With DFT (r2SCAN), we obtain for the (110) surface of BeZnSi2P4 (I-4) (ending in ZnSiP2 over BeSiP2, from the bulk band edges) a conduction band minimum below the vacuum level of 4.10 eV.
With r²SCAN+rVV10, we obtain for the SrBa2Sb2(010) surface (P2_1/c, monoclinic) (outermost layer Ba, subsurface Ba and Sr, from the bulk band edges) a conduction band minimum below the vacuum level of 1.31 eV.
Calculations on the ordered Hf0.5Zr0.5O2(001) surface (P-1, triclinic) (outermost layer O, subsurface O and Zr, from the bulk band edges) with DFT (r2SCAN) yield a conduction band minimum below the vacuum level of 3.23 eV.
Calculations on the TiSrBaSe4(001) surface (P2_1/m, monoclinic) (outermost layer Ba, subsurface Se, from the bulk band edges) with hybrid DFT (HSE06) yield a conduction band minimum below the vacuum level of 1.66 eV.
Calculations on the β-Al2Ca3N4(101) surface (outermost layer Al, subsurface N, from the bulk band edges) with hybrid DFT (HSE06) yield a conduction band minimum below the vacuum level of -0.20 eV.
Calculations on the FeC6H2O4N2·2H2O(110) surface (P-1, triclinic) (outermost layer 2 H, subsurface O and FeC6H2O4N2, from the bulk band edges) with r²SCAN+rVV10 yield a conduction band minimum below the vacuum level of 3.46 eV.
With hybrid DFT (HSE06), we obtain for the Sn2Ba3O7(112) surface (I4/mmm, tetragonal) (outermost layer Ba (out of BaO), subsurface O (out of BaO) and 2 O, from the bulk band edges) a conduction band minimum below the vacuum level of 1.53 eV.
Calculations on the Sn3Sr14As12(10-11) surface (R3, rhombohedral) (outermost layer Sr, subsurface As, from the bulk band edges) with hybrid DFT (HSE06) yield a conduction band minimum below the vacuum level of 2.49 eV.